DFT results

compound & space group & method & remark & formation energy [eV per atom] \\
\hline
Zr$_2$AuGa & Pmmm, #47 & PET-OMat-S (machine-learned potential) & - & -0.53 \\
RhGeO$_4$ & Cmmm, #65 & MACE-MPA-0 (machine-learned potential) & - & -1.27 \\
ZrV$_2$S$_2$Se$_4$ & C2, #5 & rVV10 & - & -0.94 \\
In2Al5N4As3 & Cm & r2SCAN meta-GGA & - & -0.64 \\
CaAl2Si2-type BaMg$_2$As$_2$ & - & PET-OMAD-S (machine-learned potential) & - & -0.94 \\
La$_6$Sb$_2$Se$_3$S & C2, #5 & r2SCAN meta-GGA & - & -2.04 \\
KAuH$_2$ & R-3m, #166 & DFT-LDA & doubtful: it relaxed to a cell whose proportions differ from the given one's by over 8% & -0.24 \\
Nb$_8$Pd & I4/mmm, #139 & BLYP & doubtful: it includes the strain energy of another functional's geometry & -0.06 \\